Crystal, Case, Method, Remark, Thermochemical threshold energy at 0 K [eV]
gas-phase dissociative ionization e⁻ + Ti(C5Me5)(OMe)2 → Ti(OMe)2 + C5Me5⁺ + 2 e⁻, -, B2GP-PLYP-D3(BJ)//ωB97X-D3(BJ), not checked against measurements, 10.74
"process HfCl3(NSi2H6)(g) + e⁻ → HfCl2(NSi2H6)⁺(g, rearranged) + Cl(g) + 2e⁻", -, ωB97M-V//ωB97X-D3(BJ), not checked against measurements, 11.56
the gas-phase dissociative electron attachment e⁻ + HfF2Cl2 → HfFCl2 + F⁻, -, CCSD(T)//ωB97X-D3(BJ), not checked against measurements, 3.55
electron-induced dipolar dissociation of gaseous SeH(CF3) into H⁻ and Se(CF3)⁺, -, ωB97M-V//ωB97X-D3(BJ), not checked against measurements, 12.45
gas-phase ion-pair formation e⁻ + Mo(EtCp)2H → Mo(EtCp)2⁺ + H⁻ + e⁻, -, B2GP-PLYP-D3(BJ)//ωB97X-D3(BJ), not checked against measurements, 7.91
gas-phase dissociative electron attachment e⁻ + Zr(allyl)Cl3 → Zr(allyl)Cl2 + Cl⁻, -, r²SCAN-D4//ωB97X-D3(BJ), not checked against measurements, 0.85
the gas-phase dissociative ionization e⁻ + AlH(vinyl) → Al(vinyl)⁺ + H + 2 e⁻, -, PBE0-D3(BJ)//ωB97X-D3(BJ), not checked against measurements, 9.69
the gas-phase dissociative electron attachment e⁻ + Hdmae → (CH3)2NCHCH2OH + H⁻, parent molecule: 2-dimethylaminoethanol, ωB97M-V//ωB97X-D3(BJ), not checked against measurements, 3.09
the gas-phase dissociative electron attachment e⁻ + MoCp(OMe) → MoCp⁻ + OCH3, -, PBE0-D3(BJ)//ωB97X-D3(BJ), not checked against measurements, 3.76
ion-pair production in the gas phase (e + FeH(CO) → CO⁺ + FeH⁻ + e), -, PBE0-D3(BJ)//ωB97X-D3(BJ), not checked against measurements, 14.75
electron-impact cracking of H2O2 gas to HO2⁺ + H + 2e⁻, parent molecule: hydrogen peroxide, r²SCAN-D4//ωB97X-D3(BJ), -, 14.49
the gas-phase dissociative ionization e⁻ + GaCl(NH2) → GaCl + NH2⁺ + 2 e⁻, -, r²SCAN-D4//ωB97X-D3(BJ), not checked against measurements, 12.49
the gas-phase dissociative ionization e⁻ + RhCp(thf) → Rh(thf)⁺ + Cp + 2 e⁻, thf: tetrahydrofuran, ωB97M-V//ωB97X-D3(BJ), not checked against measurements, 9.16
gas-phase dissociative ionization e⁻ + GaCl2(OiPr) → GaCl(OiPr)⁺ + Cl + 2 e⁻, -, ωB97M-V//ωB97X-D3(BJ), not checked against measurements, 11.64
the gas-phase dissociative electron attachment e⁻ + GaH2(OH) → GaH(OH)⁻ + H, -, r²SCAN-D4//ωB97X-D3(BJ), not checked against measurements, 1.92
gas-phase dissociative ionization e⁻ + BuPO3H2 → CH2CH2P(O)(OH)2⁺ (rearranged) + C2H5 + 2 e⁻, parent molecule: butylphosphonic acid, ωB97M-V//ωB97X-D3(BJ), not checked against measurements, 11.26